Computed values

r²SCAN ΔSCF on r²SCAN+rVV10 geometries run on ZnO(10-10) (wurtzite, clean surface), surface Zn atom (bonded to 3 O, and to F of the adsorbate; level with the adsorbate-free surface's top heavy atom; Zn-O 1.89 to 2.02 Å, Zn-adsorbate F 2.07 Å) beside reacted HF (split into F (on Zn) and H (on O)), surface coverage 0.75 nm⁻² (remark: its lab check passed, but had no case like this; its calibration, in a metal, may not carry over; other products may be lower) finished: E_B(Zn 2p3/2) (adsorbate-free surface E_vac = 0, calibrated to one experimental line) = 1026.39 eV